According to GGA-PBE, Mn2OSe (No. 119) (remark: not the ground state) has a DOS within ~0.2 eV of EF of 0.713 states/eV per atom, a ⟨vF⟩ of 1.671 10⁵ m/s, a degree of spin polarisation around EF of 54.55 % and a largest on-site spin moment of 3.055 μB.
According to revTPSS, HfZrVN3 (No. 156) (-2.4% isotropic strain within the (0001) plane) (remark: doubtful) has a DOS within ~0.2 eV of EF of 0.467 states/eV per atom.
According to LDA, PbZnTe2 (No. 166) (at 1 GPa) has a DOS within ~0.2 eV of EF of 0.193 states/eV per atom and a ⟨vF⟩ of 6.251 10⁵ m/s.
According to GGA-PBE, ScNbH2 (Pmmm) has a DOS within ~0.2 eV of EF of 0.463 states/eV per atom and a ⟨vF⟩ of 3.178 10⁵ m/s.